Calculated properties

Cs2SiBr6 (Fm-3m) by r2SCAN+rVV10 → electric field gradient (EFG) V$_{zz}$ at cesium nuclei 0.00 ×10²¹ V/m², electric field gradient (EFG) V$_{zz}$ at silicon nuclei 0.00 ×10²¹ V/m², electric field gradient (EFG) V$_{zz}$ at bromine nuclei 41.9 ×10²¹ V/m², asymmetry parameter of the electric field gradient at Br 0.00, size of the Br NMR quadrupolar coupling C$_{Q}$ 312 MHz, highest Br NQR frequency 156 MHz